Simulation summary

alpha-Pt₂Si | MACE-MPA-0 (machine-learned potential) (remark: doubtful) | bulk modulus K 192 GPa
Y₄SnSbS₂ (P2/m) | HSE06 | bulk modulus K 71 GPa
ordered Hf₀.₅Zr₀.₅IrCoTl (P-4m2) | MACE-MPA-0 (machine-learned potential) | bulk modulus K 165 GPa
TlIrS₂ (P6₃/mmc) | PBEsol | bulk modulus K 75 GPa
Co₄ZnGa₃ (P4/mmm) | HISS | bulk modulus K 209 GPa
ordered ScTe₀.₅S₀.₅ (P4/mmm) | r2SCAN | bulk modulus K 80 GPa
Nb₂W₂CN₂ (P1) | PET-MAD-S 1.6 (machine-learned potential) | bulk modulus K 284 GPa
TiMnCoPt (Pmmm) | r2SCAN (remark: doubtful: it relaxed to a cell whose proportions differ from the given one's by over 8%) | bulk modulus K 161 GPa
SrGaP₂O₈ (C2/m) | MACE-MPA-0 (machine-learned potential) | bulk modulus K 63 GPa
TiTa2Mo (Fm-3m) | PET-OMat-S (machine-learned potential) | bulk modulus K 176 GPa
MgLa₂TaO₆ (R-3) | PET-OMat-S (machine-learned potential) | bulk modulus K 150 GPa
GdAuOS (Cmme) | SevenNet-0 (machine-learned potential) | bulk modulus K 84 GPa